DFT results

(10-10)-oriented BaTiBi3 surface [P6_3/mmc], film 13.0 angstroms in thickness | BEEF-vdW | vacuum work function: 3.83 eV
(001)-oriented PdCuSn surface [I4/mmm], film 20.3 angstroms in thickness | optB86b-vdW | vacuum work function: 4.62 eV
(001)-oriented CoTi2S4 surface [C2/m], film 10.2 angstroms in thickness | HSE | vacuum work function: 5.05 eV
(110)-oriented V4MoPt5 surface [P4/mmm], film 7.6 angstroms in thickness | r2SCAN+SOC | vacuum work function: 4.82 eV
(010)-oriented Zr2Ru3PdSi3 surface [Amm2], film 16.3 angstroms in thickness | r2SCAN+D3(BJ) | vacuum work function: 3.73 eV
Zn2Al7 [P-31m], (10-10) surface, 12.7 Å film | GGA-PBEsol | vacuum work function: 4.17 eV
(110)-oriented TaRhAl2 surface [P4/mmm], film 8.3 angstroms in thickness | GGA-PBEsol | vacuum work function: 4.45 eV
(11-20)-oriented AgSn2Sb surface [R-3m], film 8.4 angstroms in thickness | SCAN+rVV10 | vacuum work function: 4.39 eV